DFT results

Formula; Space group; System; Method; Remark; Result
ferroelectric LiNbO3; R3c; N on O's site; HSE06; "a further charge may be stable; not checked against measurements"; "highest stable charge state 5 e; lower limit of the stable charge states -1 e"
AlN (aluminum nitride); -; Cd_Al center; DD-RSH-CAM; this method missed its lab check; "highest stable charge state 1 e; lower limit of the stable charge states -1 e"
InAs (indium(III) arsenide); -; S_As center; HSE06; "a further charge may be stable; this method missed its lab check"; "highest stable charge state 1 e; lower limit of the stable charge states 0.00 e"
Cu2O; Pn-3m; interstitial Co; HSE06; "a lower state may be missing; this method missed its lab check"; "highest stable charge state 1 e; lower limit of the stable charge states 0.00 e"
YAl3N4; Cm; C on Y's site, an ordered alloy; DD-RSH-CAM; this method missed its lab check; "highest stable charge state 1 e; lower limit of the stable charge states -1 e"
Ge (germanium); -; Ir_Ge center; HSE06; "a further charge may be stable; this method missed its lab check"; "highest stable charge state 1 e; lower limit of the stable charge states -1 e"
AlAs (aluminum arsenide); -; Zr_Al center; HSE06; "a further charge may be stable; this method missed its lab check"; "highest stable charge state 1 e; lower limit of the stable charge states 0.00 e"
zincblende GeSi; F-43m, no. 216; Mn_Ge center; DD-RSH-CAM; this method missed its lab check; highest stable charge state 0.00 e
corundum-type gallium(III) oxide; -; C_O center; HSE06; a further charge may be stable; "highest stable charge state 4 e; lower limit of the stable charge states -2 e"
inverse spinel zinc orthostannate; P4_122, no. 91; Sb_Zn center, Wyckoff 4c, CN = 4 (O), d_avg = 1.99 Å; HSE06; a further charge may be stable; "highest stable charge state 3 e; lower limit of the stable charge states 0.00 e"
zincblende boron phosphide; F-43m, no. 216; Li_i center; HSE06; "a lower state may be missing; this method missed its lab check"; "highest stable charge state 1 e; lower limit of the stable charge states 0.00 e"
2H-tungsten disulphide; P6_3/mmc, no. 194; Cu_i center; r2SCAN+rVV10 with HSE06 band edges; a lower state may be missing; "highest stable charge state 1 e; lower limit of the stable charge states 0.00 e"
3C-silicon carbide; F-43m, no. 216; Er_Si center; HSE06; not checked against measurements; "highest stable charge state 1 e; lower limit of the stable charge states -1 e"
GeSi3; P-4m2, no. 115; Ta_i center, ordered phase of the alloy; r2SCAN with HSE06 band edges; "a lower state may be missing; a further charge may be stable; this method missed its lab check"; "highest stable charge state 1 e; lower limit of the stable charge states 0.00 e"
Si (silicon); -; Pt_Si center; HSE06; -; "highest stable charge state 1 e; lower limit of the stable charge states -1 e"
α-arsenic tritelluride; -; Mg_i center; HSE06; "a further charge may be stable; a lower state may be missing; this method missed its lab check"; highest stable charge state 2 e
LiNbO3-type lithium tantalate; -; C_Li center; r2SCAN with HSE06 band edges; a further charge may be stable; "highest stable charge state 3 e; lower limit of the stable charge states 1 e"
Pb2ZrTiO6 (PZT 50/50); R3m, no. 160; Ru_Ti center; r2SCAN with HSE06 band edges; -; "highest stable charge state 4 e; lower limit of the stable charge states -2 e"
C; Fd-3m; Pb on C's site; DD-RSH-CAM; -; "highest stable charge state 1 e; lower limit of the stable charge states 0.00 e"
tetragonal BTO; -; Cu_Ti center; HSE06; "the perfect host is probably unstable at 0 K; a further charge may be stable; this method missed its lab check"; "highest stable charge state 0.00 e; lower limit of the stable charge states -3 e"
cadmoselite (cadmium selenide); -; H_i center; HSE06; -; "highest stable charge state 1 e; lower limit of the stable charge states 0.00 e"
sinoite (disilicon dinitride oxide); -; Er_Si center; HSE06; "the carriers may be the host's own; a charge may not be stable; not checked against measurements"; highest stable charge state 3 e
monoclinic ZrO2; P21/c; Ru on Zr's site; HSE06; "a charge may not be stable; the carriers may be the host's own"; highest stable charge state 3 e
yttrium aluminum garnet (Y3Al5O12); -; Ru_Y center; HSE06; -; highest stable charge state 2 e